Computed values

| crystal | functional | remark | net magnetic moment μ [Bohr magnetons per atom] | lab value |
|---|---|---|---|---|
| orthorhombic perovskite SmFeO3 | GGA-PBE | in its own antiferromagnetic order; 4f moments left out | 0.00 | saturation moment per atom = 0.0082 μB (orthoferrite, in a saturating field, weak ferromagnetic moment of canted antiferromagnet) |